Compound & Symmetry & Case & Functional & Remark & Electron affinity [eV] \\
\hline
BiSbSe$_2$Te & R3m, rhombohedral & isolated sheet, layer count 2 & r2SCAN+D4 & doubtful & 4.64 \\
KCaCO$_3$F & - & thin film exposing the (11$\bar{2}$0) face, ca. 8 Å thick & DFT (PBEsol) & - & 1.78 \\
zinc-blende AlP(110) surface & - & 7.7 Å thick film & DFT-LDA & - & 4.62 \\
GaAlSb2 & R3m & (11-20) surface, 11.0 Å film & DFT (PBE) & - & 4.07 \\